Crystal & Space group & Case & Functional & Remark & net magnetic moment of the simulation cell (spin only) [μ_B] & Largest local spin magnetic moment μ$_{spin}$ [μ_B] \\
\hline
CdHgS$_4$Zn$_2$ & I-4 & V$_{Hg}$ (q = 0), 32-site supercell & LDA & doubtful: the moment doesn't fit the electron count, so bands are partly filled on this k-mesh & 1.03 & 0.124 \\
BaSr2Mn2Si4O14 & C2 & neutral Si vacancy (site 2 of 2), 46-atom cell & N12 & - & 14 & 3.524 \\
GaIn$_5$N$_6$ & Cm & V$_{In}$ (q = 0) (site 3 of 5), 36-site supercell & BEEF-vdW & - & 3.001 & 0.517 \\
cubic zirconium vanadate & Pa-3 & W$_{Zr}$, 1/4 substitution & PBEsol & doubtful & 0.500 & 0.092 \\
ilmenite cadmium metastannate & R-3 & Au$_{Sn}$, 1/8 substitution & revTPSS & - & 1 & 0.336 \\
wurtzite cadmium sulfide & - & Ti$_{Cd}$, doped with 25% titanium & TASK & - & 2 & 1.454 \\
MgMnC2O6 & R-3 & Fe substituting for Mn, 1 in 4 & r²SCAN+rVV10 & - & 19 & 4.434 \\
AsNbO4 & P21 & neutral As vacancy, 24-atom cell & PBEsol & - & 1 & 0.118 \\